Calculated properties

Crystal & Symmetry & Case & Method & Remark & Highest optical phonon frequency at Γ [1/cm] \\
\hline
tetragonal MoSe$_{4}$Sr & I4$_{1}$/a & - & GGA-PBEsol & without LO-TO splitting & 349 \\
trigonal CrF$_{6}$Sr & P312 & - & GGA-PBEsol & without LO-TO splitting & 613 \\
orthorhombic Ga$_{3}$N$_{5}$Y$_{2}$ & Imm2 & - & r²SCAN & without LO-TO splitting & 747 \\
orthorhombic CuP$_{3}$Si$_{2}$ & Imm2 & - & r²SCAN & without LO-TO splitting & 527 \\
VTiSiC3 & P3m1 & +3.6% shear strain between [11-20] and [1-100] & GGA-PBEsol & without LO-TO splitting & 781 \\
ZrMn2O6 & P-31m & at 7.5 GPa & r²SCAN & not the ground state; without LO-TO splitting & 800 \\
CsNaMg2As2 & P4mm & - & GGA-PBEsol & without LO-TO splitting & 296 \\
tetragonal Cd$_{2}$SSe & I4$_{1}$/amd & pressure: 2 GPa & HSE & without LO-TO splitting & 250 \\
tetragonal MoSnW & I4/mmm & biaxially strained by +0.5% in the (001) plane & GGA-PBEsol & without LO-TO splitting & 249 \\
cubic CuGaIrPd & F-43m & - & r²SCAN & without LO-TO splitting & 212 \\
Sr2HfAlO6 & Fm-3m & - & GGA-PBEsol & without LO-TO splitting & 802 \\
spinel MgO$_{4}$Ti$_{2}$ & - & - & r²SCAN & without LO-TO splitting & 648 \\
cubic MoVW$_{2}$ & Fm-3m & - & GGA-PBEsol & without LO-TO splitting & 291 \\
rhombohedral CaPbSSe & R3m & - & r²SCAN & without LO-TO splitting & 217 \\
monoclinic CuNiO$_{2}$ & C2/m & biaxially strained by -1% in the (001) plane & r²SCAN & doubtful; without LO-TO splitting & 546 \\
spinel nickel germanate & - & - & GGA-PBEsol & without LO-TO splitting & 673 \\
orthorhombic FeNbTa & Imma & - & HSE & without LO-TO splitting & 353 \\
tetragonal Al$_{4}$As$_{2}$Bi$_{3}$Ga & I-4m2 & - & PET-OMAD-S (machine-learned potential) & without LO-TO splitting & 324 \\
tetragonal In$_{3}$Ti & I4/mmm & - & HSE12s & without LO-TO splitting & 201 \\
ZnSnSb2 & I-42d & +1.2% biaxial strain in the (001) plane & optPBE-vdW & without LO-TO splitting & 182 \\
Ca2ScNbO6 & Fm-3m & - & GGA-PBEsol & without LO-TO splitting & 892 \\
rhombohedral CsBrCl$_{2}$ (cesium dichlorobromide) & R-3m & - & LDA & without LO-TO splitting & 282 \\
tetragonal AsGa$_{3}$P$_{2}$ & I-4m2 & biaxially strained by -3% in the (001) plane & PET-OMat-S (machine-learned potential) & without LO-TO splitting & 370 \\
L12 Fe$_{3}$Pt & - & biaxially strained by -1.5% in the (111) plane & MACE-MPA-0 (machine-learned potential) & without LO-TO splitting & 225 \\
ZrSi2C3 & Imm2 & +1.5% uniaxial strain along [010] & HSE & without LO-TO splitting & 812 \\
orthorhombic O$_{4}$PtSn & Cmmm & - & MACE-MPA-0 (machine-learned potential) & without LO-TO splitting & 695 \\
tetragonal Cu$_{2}$InNiSn$_{8}$ & I4/mmm & - & r²SCAN & without LO-TO splitting & 156 \\
ordered ZrS0.5Se0.5Te & Pm, No. 6 & - & rVV10 & without LO-TO splitting & 274 \\
cubic CuNi$_{4}$Sc & F-43m & pressure: 2 GPa & HISS & without LO-TO splitting & 406 \\
tetragonal CdHgS$_{2}$ & I-42d & - & PET-OMAD-S (machine-learned potential) & without LO-TO splitting & 282 \\
antiperovskite AlCLu$_{3}$ & - & - & AM05 & without LO-TO splitting & 371 \\
Ag2CdSiS3Se & Cm & - & HSE & without LO-TO splitting & 507 \\